Calculated properties

one-shot HSE06 on r²SCAN+rVV10 orbitals and geometries gives an isolated slab with 3 metal-atom layers built from bulk Fm-3m ZrO₂ in the (111) orientation (no adsorbates, symmetry imposed) (remark: not checked against measurements; keeps its phase only while its symmetry is held; the k-mesh can miss a band edge) a depth of the bulk conduction band minimum below the mean vacuum level of the two faces of 2.76 eV.

RPBE gives the point defect Y_Ru in B2 ruthenium monoaluminide (remark: not checked against measurements) a one third of the trace of the isotropic elastic dipole tensor, Tr(P)/3 (positive if the defect expands the lattice) of 18.1 eV.

optB88-vdW//rev-vdW-DF2 gives NO adsorbed on the Rh (111) facet (remark: the same calculation in rev-vdW-DF2 missed its lab check on binding energies) a harmonic ΔG_ads at 200 °C, 10 Pa of -1.36 eV, a harmonic ΔG_ads at 300 °C, 10 Pa of -1.10 eV and a harmonic ΔG_ads at 400 °C, 10 Pa of -0.86 eV.

r²SCAN + Boltzmann transport gives bcc W(100) capped with a thin melt-quenched SiOCH layer (areal atomic density of layer 53 nm⁻², 2 samples averaged, 161 Å² periodic surface cell) (remark: this method missed its lab check; a learned potential made the layer; the bare face reconstructs in this cell; a lower electronic state was found but not used) a drift-momentum loss fraction 1 − p on electron scattering (specular = 0) of 0.801 and a surface-scattering contribution to the resistivity–thickness product per surface, thick-film limit of 15.58 μΩ cm nm.

r²SCAN+rVV10 with PBEsol's Born charges and ε∞ predicts that a coherent rutile TiO₂/SnO₂ multilayer with periodic (001) stacking (2/1 periodicity in cation planes, lattice fixed at its zero-stress parameters, space group P21/c, directions as in ideal rutile with a ≤ b, single domain at T = 0 K) (remark: this method missed its lab check; the rutile cell can't hold a distortion that may lower it; undoped rutile TiO2 comes out much too soft) has a secant permittivity along the layer normal between ±1 MV/cm of 46.5, a P(1 MV/cm) − P(0) normal to the layers of 4.03 μC/cm² and a Wst (1 MV/cm, E ⊥ layers) of 2.01 J/cm³.

r²SCAN molecular dynamics predicts that the recoil ejection of F from the surface of Si(100)-(2×1), with one OH and one H on each dimer, and every OH on the same side of the row, then modified (OH replaced by F: 3.4 per nm²) (kick along the outward normal to the F atom, which has 1 F-Si bond to the surface and is outermost, 1.18 nm² cell at 0 K, one trajectory after a recoil of 6.816 eV) has an upward displacement of the F atom at 6.76 fs of 0.53 Å, an upward displacement of the F atom at 14.86 fs of 1.06 Å, an upward displacement of the F atom at 23.86 fs of 1.53 Å, an upward displacement of the F atom at 35.86 fs of 2.03 Å, an upward displacement of the F atom at 50.86 fs of 2.53 Å and an upward displacement of the F atom at 67.36 fs of 3.00 Å.

rev-vdW-DF2//r²SCAN+rVV10 predicts that H2 adsorbed on amorphous SiO2 with 4.1 OH per nm² (coverage 0.69 per nm², intact) (remark: the same calculation in r2SCAN+rVV10 missed its lab check; one small patch, and a learned potential made the glass; the surface is metastable, as it has a lower form) has a binding energy to the surface (negative if bound) of -0.12 eV.

transition-state theory on r²SCAN+rVV10 predicts that the reaction C2H3O2* + H2 → AcOH + H* at a full inhibitor layer of acetic acid (bound by AcOH + OH* → C2H3O2* + H2O; 5.6 per nm²) on Cu₂O(100) model of the Cu native oxide, with 5.6 bridging OH sites per nm² (in-plane cell area 1.43 nm², pressure of the gas 10 Pa) (remark: this method missed its lab check on layers' densities and losses; a lower path may exist; the reference surface relaxed to a lower form) has an Arrhenius Ea of the reaction from the adsorbed state at 250 °C of 0.71 eV, a log10 of the pre-exponential factor for the reaction from the adsorbed state in s⁻¹ at 250 °C of 10.3, a log k (base 10, k in s⁻¹) for the surface reaction from the adsorbed state at 250 °C of 3.4, a lg(k_rev/s⁻¹), T = 250 °C of 11.7 and a log10 of the reactive sticking probability at 250 °C of -9.9.

DFT (LDA) predicts that Co_Al substitution at the Σ3 (111)[11̄0] STGB in CsCl-type NiAl (GB solute coverage = 1.76 atoms nm⁻²) has a moment on the Co solute atom of 1.01 Bohr magnetons.

transition-state theory on HSE06-D3(BJ)//r²SCAN+rVV10 gives the reaction O-H* + HfCl4 → O-HfCl3* + HCl on amorphous Si₂N₂O substrate exposing 1.7 NH₂, 3.4 OH and 3.4 NH sites per square nanometer (in-plane cell area 1.18 nm², pressure of the gas 10 Pa) (remark: r2SCAN+rVV10 missed its lab check on sticking probabilities; includes a surface proton's move; its edge-sharing tetrahedra may be unusually reactive; one patch of a glass that a learned potential made; the saddle may be that of another motion; the slab has a lower form) an Arrhenius Ea of the reaction from the adsorbed state at 250 °C of 0.96 eV and a log k (base 10, k in s⁻¹) for the surface reaction from the adsorbed state at 250 °C of 3.2.

rev-vdW-DF2 gives Al(CH₃CH(CH₂)CH₃)2(N,N'-dimethylacetamidinate) adsorbed on Al₃Sc(111) with mixed Al–Sc termination (Me-amd: N,N'-dimethylacetamidinate) (remark: this method missed its lab check) a ΔE_ads (negative for stable adsorption) of -1.59 eV and a formation energy taking Al(s), CH₄(g), NH₃(g) and H₂(g) as the reference states of 6.85 eV.

optB88-vdW//r²SCAN+rVV10 predicts that the reaction MoF6 → MoF5* + F* at a full inhibitor layer of butylphosphonic acid (bound by BuPO3H2 + OH* → PC4H10O3* + H2O; 5.4 per nm²), less one molecule per cell, on amorphous Al₂O₃ with 7.2 OH per 100 Å² of surface (simulation cell cross-section 1.11 nm²) (remark: not checked against measurements; a higher saddle may lie on the way; an unconfirmed saddle; one patch of a glass that a learned potential made; the reference layer relaxed to a lower form; the slab has a lower form) has an ETS relative to the separated reactants of 0.26 eV, an energy barrier with respect to the adsorbed state of 1.14 eV and a transition-state destabilization by the inhibitor (positive if raised), inhibited minus uninhibited surface at their respective best sites of 1.89 eV.

ωB97X-D3(BJ) gives the reactant complex of the gas-phase addition Mo((CH3)3CN)2(N(CH3)2)2 + H2O → Mo((CH3)3CNH)((CH3)3CN)(N(CH3)2)2(OH) (S = 0) an entropy change from the isolated reactants at 298 K and 1 bar of -136.6 J/(mol K) and an overall charge on the first reactant's atoms by Hirshfeld (stockholder) partitioning of 0.07 e.

DFT (r2SCAN) gives an In atom (bonded to 6 O; 3.93 Å from the defect) at an O vacancy (charge 0; the missing O was bonded to 2 In and 2 Ga; nearest metals Ga at 1.5 Å, Ga at 1.7 Å, In at 2.3 Å, In at 2.4 Å and Ga at 3.4 Å) in amorphous multicomponent oxide with In, Ga and Zn cations in a mole ratio of 4:1:1 (remark: not checked against measurements; a learned potential made the glass; the structure isn't a minimum in HSE06; with the core hole its sign may differ) an initial-state ΔBE(In 1s) vs. the In mean in the defect-free film of -0.25 eV and an initial-state chemical shift of the In 1s XPS binding energy from the same atom's defect-free value of 0.08 eV.

CCSD(T)//ωB97X-D3(BJ) predicts that gas-phase ligand exchange between WF₆ and Si₂H₆ to form WHF₅ and SiH₃SiH₂F (remark: not checked against measurements; its basis overbinds saddles with such heavy atoms, so the barrier is probably too low) has an enthalpy of activation at 298 K (singlet pathway, from separated reactants) of 109.5 kJ mol⁻¹.

hybrid DFT (HSE06) predicts that the point defect Li_Ga in monoclinic gallium sesquioxide (lowest formation energy configuration for each q) (remark: not checked against measurements) has a V_rel (q = -1, EF = VBM) of 1.6 Å3 and a charge-state -1 relaxation volume, Fermi level pinned to the conduction band edge of -5.8 Å3.